crystal; space group; system; method; remark; result
S8 Sn3 Zr1; R-3m; +0.8% uniaxial strain along [0001]; DFT-PBE; -; "strain energy 0.336 meV per atom; σ (uniaxial, tension positive) 0.548 GPa; mh* (harmonic average over directions) 1.011 m_0"
F2 O1 Sn2; C2/m; -0.5% biaxial strain in the (001) plane; DFT (LDA); -; "strain energy 0.074 meV per atom; average in-plane stress (σxx + σyy)/2 (tensile > 0) -0.293 GPa"
Bi1 Fe1 La2 O6; R-3; +1.6% uniaxial strain along [1-100]; MACE-MPA-0 (machine-learned potential); -; "strain energy 1.307 meV per atom; σ (uniaxial, tension positive) 1.728 GPa"
Mg2SnGeO6; R3; -0.5% biaxial strain in the (0001) plane; MACE-MPA-0 (machine-learned potential); -; "strain energy 0.630 meV per atom; average in-plane stress (σxx + σyy)/2 (tensile > 0) -1.859 GPa"
ordered In0.5Ga0.5YN2; P-42m; +1.5% biaxial strain in the (100) plane; DFT-PBE; -; "strain energy 2.204 meV per atom; average in-plane stress (σxx + σyy)/2 (tensile > 0) 1.446 GPa"
Se4 Ta1 W1; C2/m; +2% uniaxial strain along [001]; PBE+D3(BJ); -; "strain energy 3.811 meV per atom; σ (uniaxial, tension positive) 3.122 GPa"
Co1 Fe1; P-6m2; -1% biaxial strain in the (0001) plane; MEAM (force field); -; "strain energy 2.495 meV per atom; average in-plane stress (σxx + σyy)/2 (tensile > 0) -3.579 GPa"
moly disulfide (MoS2); -; sheet, -0.8% biaxial strain in its plane; REBO (force field); -; "strain energy 2.347 meV per atom; mean in-plane 2D stress (positive = tensile) -1.648 N/m"
ordered Al0.125In0.125Ga0.75Sb0.75As0.25; Imm2; -2.4% uniaxial strain along [010], other dimensions held; DFT-PBE; -; "strain energy 4.664 meV per atom; σ (uniaxial, tension positive) -2.209 GPa"
Sb2 Se2 Sn1 Te2; -; sheet, +3.2% uniaxial strain along a shortest lattice vector; PET-OMAD-S (machine-learned potential); -; "strain energy 3.149 meV per atom; uniaxial stress (tension positive) 1.465 N/m"
germanium(IV) selenide (GeSe2); -; sheet, +3.2% biaxial strain in its plane; PBE+D3(BJ); -; "strain energy 20.40 meV per atom; mean in-plane 2D stress (positive = tensile) 2.607 N/m"
Ga2 In1 N3; P3m1; +2% biaxial strain in the (0001) plane; GFN1-xTB (tight binding); -; "strain energy 6.014 meV per atom; average in-plane stress (σxx + σyy)/2 (tensile > 0) 3.276 GPa"
Mn2 Te3; R-3c; +1.6% biaxial strain in the (0001) plane; MACE-MPA-0 (machine-learned potential); -; "strain energy 2.139 meV per atom; average in-plane stress (σxx + σyy)/2 (tensile > 0) 0.831 GPa"
ordered Ga0.8Al0.2As; I-4; -2.4% biaxial strain in the (001) plane; PET-OMat-S (machine-learned potential); -; "strain energy 9.377 meV per atom; average in-plane stress (σxx + σyy)/2 (tensile > 0) -2.679 GPa"
Al1 Li2 Rh1; F-43m; +3.6% uniaxial strain along [110], other dimensions held; DFT-PBEsol; doubtful; strain energy 8.285 meV per atom
ordered Ba0.5Sr0.5Hf0.5Ti0.5O3; F-43m; -2.25% biaxial strain in the (001) plane; WC; -; "strain energy 17.80 meV per atom; average in-plane stress (σxx + σyy)/2 (tensile > 0) -9.825 GPa"
beta-plumbic oxide; P42/mnm; +1.6% uniaxial strain along [110]; PET-OMat-S (machine-learned potential); -; "strain energy 1.964 meV per atom; σ (uniaxial, tension positive) 2.660 GPa"
Li4Co3OF8; Cm; +2% biaxial strain in the (100) plane, other dimensions held; SevenNet-0 (machine-learned potential); -; "strain energy 3.512 meV per atom; average in-plane stress (σxx + σyy)/2 (tensile > 0) 2.714 GPa"
potassium hexabromoselenate(IV) (K2SeBr6); Fm-3m; +2.25% biaxial strain in the (001) plane; DFT-PBEsol; -; "strain energy 1.636 meV per atom; average in-plane stress (σxx + σyy)/2 (tensile > 0) 0.369 GPa"
Ruddlesden-Popper dibarium stannate; I4/mmm; +3% biaxial strain in the (110) plane; rigid-ion Morse (force field); -; "strain energy 18.10 meV per atom; average in-plane stress (σxx + σyy)/2 (tensile > 0) 5.528 GPa"
14H-carborundum; P3m1; -1.5% biaxial strain in the (10-10) plane; PET-OMat-S (machine-learned potential); -; "strain energy 8.173 meV per atom; average in-plane stress (σxx + σyy)/2 (tensile > 0) -8.480 GPa"
Ba2SnTiO6; Amm2; +1.5% uniaxial strain along [010]; rigid-ion Morse (force field); doubtful; "strain energy 2.187 meV per atom; σ (uniaxial, tension positive) 3.424 GPa"
delta′-Ti2N; I41/amd; -0.8% biaxial strain in the (001) plane; PET-MAD-S 1.6 (machine-learned potential); -; "strain energy 2.048 meV per atom; average in-plane stress (σxx + σyy)/2 (tensile > 0) -3.332 GPa"
β-trigermanium tetranitride; P63/m; +0.5% biaxial strain in the (0001) plane; PET-OMAD-S (machine-learned potential); -; "strain energy 0.771 meV per atom; average in-plane stress (σxx + σyy)/2 (tensile > 0) 1.985 GPa"
GaAlN2; P3m1; +3% uniaxial strain along [0001], other dimensions held; revPBE+D3(BJ); -; "strain energy 11.44 meV per atom; σ (uniaxial, tension positive) 11.16 GPa"
Al1 As3 In5 P3; P3m1; +3.6% shear strain between [11-20] and [1-100]; PET-OMAD-S (machine-learned potential); -; "strain energy 3.462 meV per atom; shearing stress 1.176 GPa"
ordered Y3Sc0.5Ga0.5N4; C2/m; -3% uniaxial strain along [010]; PET-OMat-S+D3(BJ) (machine-learned potential); -; "strain energy 11.27 meV per atom; σ (uniaxial, tension positive) -9.231 GPa"
ordered Sn0.5Si0.5O2; C2221; +2.4% uniaxial strain along [100], other dimensions held; SevenNet-l3i5 (machine-learned potential); -; "strain energy 0.521 meV per atom; σ (uniaxial, tension positive) 0.397 GPa"
PdCr2RuP4; P-3m1; +2.4% biaxial strain in the (0001) plane; MACE-MPA-0 (machine-learned potential); -; "strain energy 10.23 meV per atom; average in-plane stress (σxx + σyy)/2 (tensile > 0) 5.068 GPa"
Sb2O3; Pccn; +1.5% biaxial strain in the (001) plane; MACE-MPA-0 (machine-learned potential); -; "strain energy 1.415 meV per atom; average in-plane stress (σxx + σyy)/2 (tensile > 0) 0.789 GPa"
CrMoN2; P-3m1; +1% biaxial strain in the (10-10) plane; MACE-MPA-0 (machine-learned potential); -; "strain energy 4.199 meV per atom; average in-plane stress (σxx + σyy)/2 (tensile > 0) 7.237 GPa"
FeSi-type RuSi; P213; -1.5% uniaxial strain along [111]; DFT-PBE; -; "strain energy 3.226 meV per atom; σ (uniaxial, tension positive) -5.147 GPa"